Computed values

1. La<sub>3</sub>MgN [Cmmm, no. 65]: r2SCAN+rVV10 elastic constant (C11) 86.4 GPa, elastic constant (C12) 26.4 GPa, elastic constant (C13) 30.6 GPa, elastic constant (C22) 88.9 GPa, elastic constant (C23) 33.5 GPa, elastic constant (C33) 101 GPa
2. AgAuSe<sub>2</sub> [C2/m, no. 12]: r2SCAN elastic constant (C44) 26.3 GPa, elastic constant (C55) 9.5 GPa, elastic constant (C66) 3.2 GPa, elastic constant (C15) -10.5 GPa, elastic constant (C25) 5.5 GPa, elastic constant (C35) 1.7 GPa
3. BaSeO<sub>3</sub> [P2<sub>1</sub>/m, no. 11]: r2SCAN elastic constant (C44) 18.9 GPa, elastic constant (C55) 24.7 GPa, elastic constant (C66) 37.3 GPa, elastic constant (C15) 7.2 GPa, elastic constant (C25) 3.8 GPa, elastic constant (C35) 11.7 GPa
4. SrAg<sub>2</sub>SnSe<sub>4</sub> [I222, no. 23]: r2SCAN+rVV10 elastic constant (C11) 92.0 GPa, elastic constant (C12) 38.7 GPa, elastic constant (C13) 30.8 GPa, elastic constant (C22) 46.0 GPa, elastic constant (C23) 28.2 GPa, elastic constant (C33) 48.9 GPa
5. La(H2PO2)3·H2O [P-1]: r2SCAN+rVV10 elastic constant (C45) -2.5 GPa, elastic constant (C46) 0.2 GPa, elastic constant (C56) 0.1 GPa
6. HoNiSn [Pnma, no. 62]: r2SCAN elastic constant (C44) 50.7 GPa, elastic constant (C55) 53.4 GPa, elastic constant (C66) 52.4 GPa
7. SrAl2Ge2O8 [P-3]: r2SCAN elastic constant (C11) 162 GPa, elastic constant (C12) 79.7 GPa, elastic constant (C13) 54.4 GPa, elastic constant (C33) 132 GPa, elastic constant (C44) 30.2 GPa, elastic constant (C14) 1.1 GPa
8. Sc2Ag3Ga2 [Cmmm]: r2SCAN elastic constant (C44) 26.6 GPa, elastic constant (C55) 84.4 GPa, elastic constant (C66) 38.3 GPa
9. Ti4AgIn [Cmmm]: r2SCAN elastic constant (C44) 72.9 GPa, elastic constant (C55) 93.1 GPa, elastic constant (C66) 73.4 GPa
10. ZrNiBC [P4/nmm]: r2SCAN elastic constant (C11) 368 GPa, elastic constant (C12) 174 GPa, elastic constant (C13) 137 GPa, elastic constant (C33) 412 GPa, elastic constant (C44) 103 GPa, elastic constant (C66) 185 GPa
11. Mn<sub>2</sub>Pd<sub>4</sub>SnSb [R-3m, no. 166]: r2SCAN elastic constant (C11) 197 GPa, elastic constant (C12) 109 GPa, elastic constant (C13) 89.8 GPa, elastic constant (C33) 214 GPa, elastic constant (C44) 24.8 GPa, elastic constant (C14) -26.9 GPa
12. Zr6TiBi2 [P-62m]: r2SCAN elastic constant (C11) 161 GPa, elastic constant (C12) 82.2 GPa, elastic constant (C13) 71.3 GPa, elastic constant (C33) 119 GPa, elastic constant (C44) 64.7 GPa